CdP4Si2Zn (space group I-4), As_Si defect, 2b position, fractional coordinates 0, 0, 0.5 by HSE06 → transition level above valence band (+1/0) 1.70 eV, transition level below conduction band (+1/0) 0.43 eV, transition level above valence band (0/-1) 1.93 eV, transition level below conduction band (0/-1) 0.20 eV
α-SeSn (space group Pnma), In_Sn defect by r2SCAN+rVV10 with HSE06 band edges → transition level above valence band (+1/0) 0.26 eV, transition level below conduction band (+1/0) 0.78 eV, transition level above valence band (0/-1) 0.32 eV, transition level below conduction band (0/-1) 0.72 eV